First-principles data

Task: estimate the HSEsol result for a neutral In-on-P antisite defect (In_P) in wurtzite indium phosphide (P6_3mc, #186) (calculated in a cell of 36 atoms).
Answer: net spin magnetisation per cell 2 μB and largest local magnetic moment (spin contribution) 0.319 μB

Task: estimate the PBEsol result for the (110) face of SnIrO4 (I4_1md, #109) (thickness t = 4.6 Å).
Answer: surface energy per unit area 1.6 J/m²